## trigonal Ti6O in P-31m
LDA results
mean density of states in a window of roughly ±0.2 eV centred on EF: 0.754 states/eV per atom

## trigonal LaAlWO6 in P312
r2SCAN results
unit cell dimension a: 5.065 angstrom
c: 5.186 angstrom
mass per unit volume: 6.425 g/cm³
mean nearest-neighbour distance: 1.966 angstrom

## orthorhombic LaReSi2 in Cmcm, on the lattice of LaMnSi2
PBEsol results
mean density of states in a window of roughly ±0.2 eV centred on EF: 0.584 states/eV per atom

## tetragonal Sr2IrH5 in I4mm, +1.2% uniaxial strain along [001]
HSE06 results
volume: 14 Å³ per atom

## orthorhombic Sn2GeSi7 in Imm2
PBEsol results
Debye characteristic temperature from elastic data: 414.9 K

## tetragonal LiLa2CuO2Te2 in P-4m2
MACE-MPA-0 (machine-learned potential) results
remark: without LO-TO splitting
highest phonon wavenumber at q = 0 (without LO–TO splitting): 424 cm⁻¹

## tetragonal ZrSi3C4 in P-4m2
DD-RSH-CAM results
calculated lowest direct bandgap: 1.764 eV

## monoclinic RbKAuAs in P2_1/m, -2.25% biaxial strain in the (010) plane
r2SCAN results
calculated electronic band gap: 1.2 eV

## tetragonal magnesium germanium diphosphide (MgGeP2) in I-42d
LDA results
remark: doubtful: it includes the strain energy of another functional's geometry
ΔHf: -0.3 eV/atom

## tetragonal TaZnBi in I4/mmm
LDA results
remark: without LO-TO splitting
highest phonon wavenumber at q = 0 (without LO–TO splitting): 197 cm⁻¹

## trigonal In4N2PSb in P3m1
MS1 results
ΔHf: 0.2 eV/atom

## cubic RhTi3 in Pm-3m, on the lattice of RhAl3
LDA results
mean density of states in a window of roughly ±0.2 eV centred on EF: 1.695 states/eV per atom
average band velocity magnitude at EF: 2.904 10⁵ m/s

## trigonal MgHg2Zn3S6 in P3m1, at 2 GPa
HSE06 results
calculated electronic band gap: 1.9 eV

## tetragonal CsRb2KS2 in P-4m2
SevenNet-l3i5+D3(BJ) (machine-learned potential) results
modulus of rigidity (Hill average): 5.97 GPa
Young's modulus (Voigt–Reuss–Hill average): 16.05 GPa
C11: 24.90 GPa
C12: 16.44 GPa
C13: 10.39 GPa
C33: 29.62 GPa

## Pb4SSe2Te in P2/m, +1.6% biaxial strain in the (001) plane, other dimensions held
BEEF-vdW results
strain energy Es: 4.577 meV atom⁻¹
average in-plane normal stress (+ tensile, − compressive): 1.436 GPa

## monoclinic AgAu3Br3I in Cm
PBEsol results
ΔHf: -0.1 eV/atom